DFT results

Compound; Space group; Case; measured; Theory; Remark; Formation energy [eV]
orthorhombic perovskite ScVO3; -; neutral O vacancy (site 2 of 2), vs. pure elements, 40 atoms/cell; -; r2SCAN; -; 5.94
NbWMo2Si8; I4/mmm; neutral Si vacancy (next to 4 Mo, 5 Si and 1 W), 24-atom cell, from the pure elements; -; LDA; doubtful: it includes the strain energy of another functional's geometry; 3.54
Nb4MoCN4; P3m1; neutral Nb on the Mo site, vs. pure elements, 40 atoms/cell; -; HSE06; doubtful: it includes the strain energy of another functional's geometry; -0.99
MnCu3Te4; P-43m; neutral Cu on the Mn site, vs. pure elements, 32 atoms/cell; -; PET-OMat-S (machine-learned potential); -; 0.90
Sc5CSe4; I4/m; neutral Sc self-interstitial, vs. pure elements, 30 atoms/cell; -; PBEsol; -; 3.34
Rh; Fm-3m; neutral Rh vacancy, 27-atom cell, from the pure elements; Rh (Fm-3m): vacancy formation energy 1.9 eV (from non-linear high-temperature specific heat, modulation calorimetry); GFN1-xTB (tight binding); -; 0.83
Pd2Ge; I4/mmm; neutral Pd on the Ge site, 24-atom cell, Pd-rich growth conditions; -; HSE06; doubtful: it includes the strain energy of another functional's geometry; 0.32
Cs3Li3As2; R-3m; neutral Cs vacancy (18-fold site), vs. pure elements, 32 atoms/cell; -; PBEsol+D3(BJ); doubtful: it includes the strain energy of another functional's geometry; 2.08
Ca7In3O2; Cmmm; neutral In vacancy (next to 10 Ca and 2 In), vs. pure elements, 24 atoms/cell; -; TM; doubtful: it includes the strain energy of another functional's geometry; 2.40
YInSe2; R3m; neutral In-on-Se antisite (3-fold site), 28-atom cell, from the pure elements; -; PBEsol; doubtful: a label or description may not fit the structure that was computed; 3.65
In4As3Sb; P1; neutral interstitial O atom, vs. pure elements, 32 atoms/cell; -; r2SCAN; -; -0.97
Zr3Rh2AuAl3; P-62m; neutral Al vacancy, 27-atom cell, from the pure elements; -; PET-OMAD-S (machine-learned potential); -; 2.08